Calculated properties

TiTaGeSi3 in C2 by DFT-PBE -> mean distance from the Ta site to its 10 nearest neighbours 2.732 Å
zirconium tantalum silicide (ZrTa3Si8) in Cm by DFT-PBEsol -> mean distance from the Ta site to its 10 nearest neighbours 2.709 Å
TaW2SiGe5 in Cm by DFT-PBEsol -> mean distance from the Ta site to its 10 nearest neighbours 2.711 Å
WTaGeSi3 in Cm by DFT-r2SCAN -> mean distance from the Ta site to its 10 nearest neighbours 2.694 Å